Simulation summary

| Crystal | Case | Functional | Nearest-neighbour distance from adsorbate Rh to surface Rh [Å] | Closest Cl(ads)–Rh(surf) contact [Å] | d(Rh–Cl) in the adsorbate [Å] |
|---|---|---|---|---|---|
| RhCl adsorbed on Rh(211) precovered with 3.7 Cl per nm² | 1.07 nm² cell | rev-vdW-DF2 | 2.53 | 2.42 | 2.36 |